Computed values

Al1 As1 Bi1 In1 in P3m1, No. 156, keeping the InAlAsSb lattice by GGA-PBE => average nearest-neighbour interatomic distance 2.635 Å, average Bi-site bond length (4 nearest neighbors) 2.793 Å
Si11 Sn1 in P3m1, No. 156, keeping the GeSi11 lattice by GGA-PBEsol => average nearest-neighbour interatomic distance 2.344 Å, average Sn-site bond length (4 nearest neighbors) 2.491 Å
Li2 O1 in Fm-3m, No. 225, +3.6% biaxial strain parallel to (001), zero out-of-plane strain by GGA-PBE => average nearest-neighbour interatomic distance 2.052 Å, d_min(Li–first shell) 2.052 Å, largest Li–ligand distance in the first coordination shell 2.052 Å
CsCl-type PtAl, +1.5% biaxial strain parallel to (001), zero out-of-plane strain by GGA-PBE => average nearest-neighbour interatomic distance 2.703 Å, d_min(Pt–first shell) 2.703 Å, largest Pt–ligand distance in the first coordination shell 2.703 Å
fluorite-type SnO2 in Fm-3m, No. 225, keeping the ZrO2 lattice by LDA => average nearest-neighbour interatomic distance 2.180 Å, average Sn-site bond length (8 nearest neighbors) 2.180 Å
Ga1 O3 Sc1 in C2/m, No. 12, +3.38% [001]/[010] shear strain by GGA-PBEsol => average nearest-neighbour interatomic distance 1.888 Å, d_min(Ga–first shell) 1.838 Å, largest Ga–ligand distance in the first coordination shell 1.866 Å
RuFe3C4 in R3, +2.25% shear strain between [11-20] and [1-100] by GGA-PBEsol => average nearest-neighbour interatomic distance 1.888 Å, d_min(C–first shell) 1.871 Å, largest C–ligand distance in the first coordination shell 2.023 Å
Se1 Ta1 Te3 Ti1 in P3m1, No. 156, keeping the WTaSeTe3 lattice by rev-vdW-DF2 => average nearest-neighbour interatomic distance 2.705 Å, average Ti-site bond length (6 nearest neighbors) 2.668 Å
Ga1 H2 O4 Y1 in Pm, No. 6, -3% biaxial strain parallel to (001), zero out-of-plane strain by GGA-PBE => average nearest-neighbour interatomic distance 1.411 Å, d_min(H–first shell) 1.031 Å, largest H–ligand distance in the first coordination shell 1.038 Å
ordered In0.5Al0.5Sb in P3m1, No. 156, +1.8% [11-20]/[0001] shear strain by GGA-PBEsol => average nearest-neighbour interatomic distance 2.708 Å, d_min(Al–first shell) 2.675 Å, largest Al–ligand distance in the first coordination shell 2.715 Å
ordered GeSe0.25S0.75 in Pm-3m, No. 221 by GGA-PBEsol (remark: doubtful) => average nearest-neighbour interatomic distance 2.699 Å
Co3 Mo1 Pt3 Ti1 in P-4m2, No. 115, keeping the TiMoRu3Co3 lattice by GGA-PBEsol => average nearest-neighbour interatomic distance 2.562 Å, average Pt-site bond length (12 nearest neighbors) 2.611 Å
O4 Si1 Ti1 in C2, No. 5, +2% biaxial strain parallel to (010), zero out-of-plane strain by GGA-PBEsol => average nearest-neighbour interatomic distance 1.693 Å, d_min(Ti–first shell) 1.793 Å, largest Ti–ligand distance in the first coordination shell 1.822 Å
ordered Y5Ge1.5Si1.5 in P-62m, No. 189, [0001] axis strained by -2.25%, remaining dimensions unchanged by GGA-PBE => average nearest-neighbour interatomic distance 2.945 Å, d_min(Ge–first shell) 2.915 Å, largest Ge–ligand distance in the first coordination shell 3.617 Å
NiCu2 in Fm-3m, on the lattice of NiPt2 by LDA => average nearest-neighbour interatomic distance 2.436 Å, average Cu-site bond length (4 nearest neighbors) 2.436 Å
Hf1 O8 Ta1 Ti2 in Pmmm, No. 47, +1% biaxial strain parallel to (001), zero out-of-plane strain by r²SCAN => average nearest-neighbour interatomic distance 2.012 Å, d_min(Ti–first shell) 2.003 Å, largest Ti–ligand distance in the first coordination shell 2.069 Å